DFT (PBE) predicts that Mg4Sn3SiAs8 (space group P3m1, trigonal) has a heat of formation of -0.23 eV/atom.